1. cubic Ba4Bi3 [I-43d], +0.75% isotropic strain within the (111) plane: DFT-r2SCAN energy relative to the unstrained cell 0.486 meV/atom, mean in-plane stress, positive in tension 0.293 GPa
2. orthorhombic Co3Ag [Imm2]: EAM (force field) lowest optical phonon at the zone centre (negative if imaginary) 48.33 cm⁻¹